First-principles data

CoSi [P213], B20 structure, relaxed tension in the [110] direction by DFT-r2SCAN => distance between the Co-Co neighbours that the load stretches most (at 12.5% tensile strain) 3.059 Å, distance between the Co-Co neighbours that the load stretches most (at 13.2% tensile strain) 3.094 Å, distance between the Co-Co neighbours that the load stretches most (at 15% tensile strain) 3.222 Å